First-principles data

* AlSiGeNbO8 (I-4m2): DFT (LDA) Debye temperature from elastic wave velocities 605.9 K